Computed values

We ran r²SCAN+rVV10 on amorphous O60Bi40 (remark: a learned potential made the glass; this method failed its lab check; its conductivities tend to be low) and found that its Allen-Feldman thermal conductivity (600 K) is 0.513 W/(m K).
When amorphous Al2O3–HfO2–Nb2O5 (56.7 mol% Al2O3, 33.3 mol% HfO2, 10 mol% Nb2O5) is calculated with r²SCAN+rVV10 (remark: a learned potential made the glass; this method failed its lab check; its conductivities tend to be low), the Allen-Feldman thermal conductivity (600 K) is 1.37 W/(m K).
When amorphous Al61Si23Y16 oxide is calculated with r²SCAN+rVV10 (remark: a learned potential made the glass; this method failed its lab check; its conductivities tend to be low), the Allen-Feldman thermal conductivity (100 K) is 0.458 W/(m K), the Allen-Feldman thermal conductivity (150 K) is 0.675 W/(m K), the Allen-Feldman thermal conductivity (200 K) is 0.834 W/(m K), the Allen-Feldman thermal conductivity (250 K) is 0.951 W/(m K), the Allen-Feldman thermal conductivity (400 K) is 1.15 W/(m K) and the Allen-Feldman thermal conductivity (500 K) is 1.21 W/(m K).
When amorphous As20Te53S27 is calculated with r²SCAN+rVV10 (remark: a learned potential made the glass; this method failed its lab check; its conductivities tend to be low), the Allen-Feldman thermal conductivity (100 K) is 0.128 W/(m K), the Allen-Feldman thermal conductivity (150 K) is 0.134 W/(m K), the Allen-Feldman thermal conductivity (200 K) is 0.137 W/(m K), the Allen-Feldman thermal conductivity (250 K) is 0.138 W/(m K), the Allen-Feldman thermal conductivity (400 K) is 0.139 W/(m K) and the Allen-Feldman thermal conductivity (500 K) is 0.140 W/(m K).